DFT results

Within r2SCAN, Ir (iridium) (No. 164) is found to have a modulus of rigidity of 221 GPa and an elastic modulus of 555 GPa. Experiment gives Ir (Fm-3m) a shear modulus of 214 GPa. Experiment gives Ir (fcc, Fm-3m) a Young's modulus of 515 GPa.
Within r²SCAN+rVV10, KDyTe2 (No. 166) is found to have a modulus of rigidity of 21 GPa and an elastic modulus of 52 GPa.
Within r2SCAN, O3-NaScO2 is found to have a modulus of rigidity of 79 GPa and an elastic modulus of 194 GPa.
Within r2SCAN, Ti19N20 (No. 2) is found to have a modulus of rigidity of 197 GPa and an elastic modulus of 481 GPa.
Within r2SCAN, Sr5(AsO4)3F (P63/m) is found to have a modulus of rigidity of 36 GPa and an elastic modulus of 93 GPa.
Cs2RbYH6 (No. 225) was studied in r2SCAN, where its modulus of rigidity equals 11 GPa and its elastic modulus equals 26 GPa.
Within r²SCAN+U, Fe2VO4(AsO4) (No. 59) is found to have a modulus of rigidity of 57 GPa and an elastic modulus of 142 GPa.
Within r2SCAN, MnCo (No. 221) is found to have a modulus of rigidity of 119 GPa and an elastic modulus of 299 GPa.
Sr10La2Cu3O6N6 (No. 71) was studied in r2SCAN, where its modulus of rigidity equals 48 GPa and its elastic modulus equals 121 GPa.
KNa2SrPd6B2 (P6/mmm) was studied in r2SCAN, where its modulus of rigidity equals 26 GPa and its elastic modulus equals 68 GPa.
MgCdAs4 (No. 14) was studied in r2SCAN, where its modulus of rigidity equals 20 GPa and its elastic modulus equals 52 GPa.
Na3Sc8Zr3S16 (R3m) was studied in PBEsol, where its modulus of rigidity equals 40 GPa and its elastic modulus equals 99 GPa.
Within r2SCAN, FeCo2Ni2 (No. 139) is found to have a modulus of rigidity of 102 GPa and an elastic modulus of 262 GPa.
Within r²SCAN+rVV10, ThPtSn (F-43m) is found to have a modulus of rigidity of 47 GPa and an elastic modulus of 125 GPa.
Ti2ReNi2Ga (No. 164) was studied in r2SCAN, where its modulus of rigidity equals 74 GPa and its elastic modulus equals 197 GPa.
Within r2SCAN, Cu3Nb4O12 (Im-3) is found to have a modulus of rigidity of 96 GPa and an elastic modulus of 251 GPa.
TlAgZnGeS4 (No. 82) was studied in r²SCAN+rVV10, where its modulus of rigidity equals 13 GPa and its elastic modulus equals 35 GPa.
Ba2NbO4 (No. 139) was studied in r²SCAN+rVV10, where its modulus of rigidity equals 57 GPa and its elastic modulus equals 149 GPa.
PbLu6Bi9Te24 (Cm) was studied in r²SCAN+rVV10, where its modulus of rigidity equals 17 GPa and its elastic modulus equals 44 GPa.
NiV2O6 (nickel metavanadate) (No. 15) was studied in r²SCAN+U+rVV10, where its modulus of rigidity equals 37 GPa and its elastic modulus equals 90 GPa.
Within r2SCAN, SrScHf2N4 (C2/m) is found to have a modulus of rigidity of 137 GPa and an elastic modulus of 331 GPa.
Within r²SCAN+rVV10, SeO2 (Pbca) is found to have a modulus of rigidity of 16 GPa and an elastic modulus of 41 GPa.
Within r²SCAN+rVV10, PbS2 (lead(IV) sulfide) (No. 164) is found to have a modulus of rigidity of 15 GPa and an elastic modulus of 39 GPa.
Within r²SCAN+rVV10, TiFeIrGa (No. 216) is found to have a modulus of rigidity of 125 GPa and an elastic modulus of 313 GPa.